Calculated properties

1. clean Si(001)-2x1, reaction PH3(g) → PH2* + H* (dissociative adsorption; PH2 goes to the Si atom and H to the Sn atom) at the two atoms of one dimer (bare Si and bare Sn), 2.36 nm² supercell: transition-state theory on RPBE//r²SCAN+rVV10 (remark: r2SCAN+rVV10 missed its lab check on barriers) base-10 logarithm of the per-site rate (s⁻¹, per free site) of barrier crossing from the gas at 1 Torr and 400 °C -0.4, base-10 logarithm of the per-site rate (s⁻¹, per free site) of barrier crossing from the gas at 1 Torr and 600 °C 0.2, base-10 logarithm of the per-site rate (s⁻¹, per free site) of barrier crossing from the gas at 1 Torr and 800 °C 0.6, base-10 logarithm of the per-site rate (s⁻¹, per free site) of barrier crossing from the gas at 1 Torr and 1000 °C 1.0, log10 k (s⁻¹) for barrier crossing from the adsorbed state, 400 °C 4.9, log10 k (s⁻¹) for barrier crossing from the adsorbed state, 600 °C 6.7
2. Si(100)-(2×1), with one Cl on each dimer atom, etch step Cl2(g) → Cl (on the site's neighbour Si) + Cl (on the site's own Si), with the surface's Si-Si parted (the first reaction of Cl2 near the Si-O back bond of (*O)(*Si)(*SiCl)SiCl; O inserted in one of its back bonds), 1.18 nm² cell: transition-state theory on HSE06-D3(BJ)//r²SCAN+rVV10 (remark: r2SCAN+rVV10 missed its lab check on barriers; another bond may react more easily) log10 reaction rate (s⁻¹ per free site, from gas, 1 Torr, 25 °C) -7.6, log10 reaction rate (s⁻¹ per free site, from gas, 1 Torr, 250 °C) -3.3, log10 reaction rate (s⁻¹ per free site, from gas, 1 Torr, 600 °C) -0.8, log₁₀ of the surface reaction rate constant k (s⁻¹) from the adsorbed state at 25 °C -1.0, log₁₀ of the surface reaction rate constant k (s⁻¹) from the adsorbed state at 250 °C 4.5
3. amorphous SiO2 with 4.1 Si-CH3 per nm², etch step (*O)2Si(CH3)2 + H2O(g) → (*O)Si(CH3)2(OH) + *OH (H2O breaking the Si-O back bond), at the Si that starts bonded to O at 1.64, O at 1.65, C at 1.84 and C at 1.85 Å, whose 1.64 Å bond breaks, 1.45 nm² cell: transition-state theory on r²SCAN+rVV10 (remark: this method missed its lab check on barriers; a higher saddle may lie on the way; may include the release of crowding strain; one patch of a glass that a learned potential made; one site of one small amorphous model) log10 reaction rate (s⁻¹ per free site, from gas, 1 Torr, 25 °C) -15.8, log10 reaction rate (s⁻¹ per free site, from gas, 1 Torr, 250 °C) -8.1, log10 reaction rate (s⁻¹ per free site, from gas, 1 Torr, 600 °C) -3.8, log₁₀ of the surface reaction rate constant k (s⁻¹) from the adsorbed state at 25 °C -12.7, log₁₀ of the surface reaction rate constant k (s⁻¹) from the adsorbed state at 250 °C -2.3, log₁₀ of the surface reaction rate constant k (s⁻¹) from the adsorbed state at 600 °C 3.2
4. Si0.5Ge0.5(100)-(2×1), with one F on each dimer atom, etch step (*Ge)2(*SiF)GeF + HF(g) → (*Ge)(*SiF)GeF2 + *GeH (HF breaking the Ge-Ge back bond), 1.22 nm² cell: transition-state theory on r²SCAN+rVV10 (remark: this method missed its lab check on barriers; one random arrangement of the alloy) log10 of the rate per empty site in s⁻¹ for gas-phase reactant at 1 Torr crossing the barrier at 25 °C -14.7, log10 of the rate per empty site in s⁻¹ for gas-phase reactant at 1 Torr crossing the barrier at 250 °C -7.2, log10 of the rate per empty site in s⁻¹ for gas-phase reactant at 1 Torr crossing the barrier at 600 °C -3.1, log10 k (k in s⁻¹) at 25 °C, starting from the adsorbed state -13.9, log10 k (k in s⁻¹) at 250 °C, starting from the adsorbed state -2.6, log10 k (k in s⁻¹) at 600 °C, starting from the adsorbed state 3.5
5. Ge(111) capped by a monolayer of Cl, one on each topmost Ge, etch step H(g) → H (on its neighbour Ge), with none of the surface's bonds parted (the first reaction of H• near the Ge-Ge back bond of (*Ge)3GeCl), 1.25 nm² supercell: transition-state theory on HSE06-D3(BJ)//r²SCAN+rVV10 with a ωB97M-V cluster correction (remark: r2SCAN+rVV10 missed its lab check on barriers; a lower path may exist; another bond may react more easily; semilocal DFT tends to lower or remove radicals' barriers; the saddle may be that of another motion) log10 of the rate per empty site in s⁻¹ for gas-phase reactant at 1 Torr crossing the barrier at 25 °C 1.2, log10 of the rate per empty site in s⁻¹ for gas-phase reactant at 1 Torr crossing the barrier at 250 °C 2.9, log10 of the rate per empty site in s⁻¹ for gas-phase reactant at 1 Torr crossing the barrier at 600 °C 3.9
6. fluorinated monoclinic HfO2(-111), with 18.3 F per nm², ligand transfer F* + Hhfac → hfac* + HF, which hands hfac to a top Hf atom (originally bonded to 5 F and 3 O), 1.31 nm² cell: transition-state theory on RPBE//r²SCAN+rVV10 (remark: r2SCAN+rVV10 missed its lab check on barriers; the barrier may be largely the molecule's release from another site; the starting site has a lower form; the surface is metastable, as it has a lower form) log10 of the rate per empty site in s⁻¹ for gas-phase reactant at 1 Torr crossing the barrier at 150 °C -25.8, log10 of the rate per empty site in s⁻¹ for gas-phase reactant at 1 Torr crossing the barrier at 250 °C -21.1, log10 of the rate per empty site in s⁻¹ for gas-phase reactant at 1 Torr crossing the barrier at 350 °C -17.9
7. β-Si₃N₄(0001) substrate with reactive-site densities of 6.0 NH₂/nm² and 6.0 NH/nm², reaction N-Hf(NH2)2(NEtMe)* + NH3 → N-Hf(NH2)3* + HNEtMe (co-reactant's ligand exchange; following N-H* + Hf(NEtMe)4 → N-Hf(NEtMe)3* + HNEtMe and then N-Hf(NEtMe)3* + NH3 → N-Hf(NH2)(NEtMe)2* + HNEtMe and then N-Hf(NH2)(NEtMe)2* + NH3 → N-Hf(NH2)2(NEtMe)* + HNEtMe; the grafted Hf is bonded to one NH and one NH2 of the surface), 1.50 nm² supercell: transition-state theory on RPBE//r²SCAN+rVV10 (remark: r2SCAN+rVV10 missed its lab check on barriers) base-10 logarithm of the per-site rate (s⁻¹, per free site) of barrier crossing from the gas at 1 Torr and 100 °C -5.1, base-10 logarithm of the per-site rate (s⁻¹, per free site) of barrier crossing from the gas at 1 Torr and 200 °C -3.5, base-10 logarithm of the per-site rate (s⁻¹, per free site) of barrier crossing from the gas at 1 Torr and 300 °C -2.5, base-10 logarithm of the per-site rate (s⁻¹, per free site) of barrier crossing from the gas at 1 Torr and 400 °C -1.7
8. clean AlN(101̄0), etch step CH3Cl(g) → CH3 (on 1 Al and 1 N) + Cl (on 1 Al) (CH3Cl breaking its C-Cl bond), cell area 0.93 nm²: transition-state theory on RPBE//r²SCAN+rVV10 (remark: not checked against measurements) log10 reaction rate (s⁻¹ per free site, from gas, 1 Torr, 250 °C) -7.2, log10 reaction rate (s⁻¹ per free site, from gas, 1 Torr, 600 °C) -3.2, log₁₀ of the surface reaction rate constant k (s⁻¹) from the adsorbed state at 25 °C -9.7, log₁₀ of the surface reaction rate constant k (s⁻¹) from the adsorbed state at 250 °C -0.2, log₁₀ of the surface reaction rate constant k (s⁻¹) from the adsorbed state at 600 °C 4.9
9. stepped 4H-SiC(0001̄) surface with bilayer steps, H-terminated except at the reaction site, reaction C2H2(g) → C2H2* (addition to dangling bonds; one C atom bonds to each site) at two neighbouring atoms of a step's edge (bare Si and bare Si), 2.62 nm² supercell: transition-state theory on r²SCAN+rVV10 (remark: this method missed its lab check on barriers; a spin crossing wasn't calculated; a structure isn't fully relaxed; its electronic state is in doubt) base-10 logarithm of the per-site rate (s⁻¹, per free site) of barrier crossing from the gas at 1 Torr and 1100 °C 4.5, base-10 logarithm of the per-site rate (s⁻¹, per free site) of barrier crossing from the gas at 1 Torr and 1350 °C 4.5, base-10 logarithm of the per-site rate (s⁻¹, per free site) of barrier crossing from the gas at 1 Torr and 1600 °C 4.5
10. otherwise clean GaN(11-20), reaction H2O(g) + H* → OH* + H2(g) (exchange with a surface group; the molecule's H atom bonds to the surface group's H atom, and the rest of the molecule stays on the surface) at a surface Ga atom, 1.14 nm² cell: transition-state theory on RPBE//r²SCAN+rVV10 (remark: not checked against measurements; the barrier may be largely the molecule's release from another site) log10 reaction rate (s⁻¹ per free site, from the gas, 1 Torr, 700 °C) -1.0, log10 reaction rate (s⁻¹ per free site, from the gas, 1 Torr, 900 °C) -0.4, log10 reaction rate (s⁻¹ per free site, from the gas, 1 Torr, 1100 °C) 0.1, log10 k for the surface reaction of the adsorbed reactant (k in s⁻¹, 700 °C) 5.0, log10 k for the surface reaction of the adsorbed reactant (k in s⁻¹, 900 °C) 6.5, log10 k for the surface reaction of the adsorbed reactant (k in s⁻¹, 1100 °C) 7.5
11. pristine InP(110) surface, etch step NF3(g) → F (on 1 In) + NF2 (on 1 P) (NF3 breaking its N-F bond), 1.47 nm² supercell: transition-state theory on HSE06-D3(BJ)//r²SCAN+rVV10 (remark: not checked against measurements) log10 of the rate per empty site in s⁻¹ for gas-phase reactant at 1 Torr crossing the barrier at 25 °C -0.5, log10 of the rate per empty site in s⁻¹ for gas-phase reactant at 1 Torr crossing the barrier at 250 °C 0.8, log10 of the rate per empty site in s⁻¹ for gas-phase reactant at 1 Torr crossing the barrier at 600 °C 1.6, log10 k (k in s⁻¹) at 25 °C, starting from the adsorbed state 7.1, log10 k (k in s⁻¹) at 250 °C, starting from the adsorbed state 9.3
12. clean In0.5Ga0.5As(110), reaction PH3(g) → PH2* + H* (dissociative adsorption; PH2 goes to the Ga atom and H to the As atom) at two bonded surface atoms (bare Ga and bare As), 1.46 nm² cell: transition-state theory on RPBE//r²SCAN+rVV10 (remark: r2SCAN+rVV10 missed its lab check on barriers; one random arrangement of the alloy) base-10 logarithm of the per-site rate (s⁻¹, per free site) of barrier crossing from the gas at 1 Torr and 400 °C -6.0, base-10 logarithm of the per-site rate (s⁻¹, per free site) of barrier crossing from the gas at 1 Torr and 550 °C -4.4, base-10 logarithm of the per-site rate (s⁻¹, per free site) of barrier crossing from the gas at 1 Torr and 700 °C -3.3